formula  space group  system  theory  remark  result
selenium(IV) fluoride  P2₁  external pressure of 0.5 GPa  rVV10  without LO-TO splitting  top optical phonon 659 cm⁻¹
ordered CrTe₁.₂₅Se₀.₇₅  R3  -  SevenNet-0 (machine-learned potential)  -  energy of formation -0.28 eV per atom
Rb₃SeO₄H  P-43m  -  r2SCAN meta-GGA  -  hole mass (harmonic mean over directions) 1.020 m_e
Sr₂IrPdN₂  Pmmm  -  DFT-LDA  -  volume 17.6 Å³ per atom